Within optB86b-vdW, a Br-on-N substitution in indium(III) nitride (space group F-43m, No. 216) (1 of 16 replaced) (remark: doubtful: the moment doesn't fit the electron count, so bands are partly filled on this k-mesh) is found to have a net spin moment of the cell of 0.590 μB and a largest spin moment on one atom of 0.019 μB. The (100) surface of Cu2AlBSe4 (space group I-4) (10.8 Å film) was studied in hybrid DFT (HSE06), where its computed band gap equals 1.15 eV. Within PET-OMat-S (machine-learned potential), CaRu2CP (space group Cmcm) is found to have an energy of formation of -0.51 eV/atom. Within r²SCAN+SOC, the (110) surface of HfTi2V2N5 (space group I4/mmm) (8.5 Å film) is found to have a work function of 2.78 eV. W substituting for Ta in Ta2VRh (space group P42/mmc) (1 in 16) was studied in optB88-vdW (remark: doubtful: it includes the strain energy of another functional's geometry), where its substitution energy equals 0.39 eV. stannite Cu2HgGeS4(1 0 0) (thickness t = 8.2 Å) was studied in HSE12 (remark: doubtful), where its work function equals 6.26 eV. Within MS1, a neutral Al vacancy defect in Al1 Fe4 Si3 (space group P4/mmm, No. 123) (32-site supercell) is found to have a density of states within about 0.4 eV of the Fermi level of 0.573 states/eV per atom. C1 Ge3 Si2(11-20) (space group P3m1, No. 156) (thickness t = 9.3 Å) was studied in DFT (PBEsol), where its ionization energy equals 4.57 eV.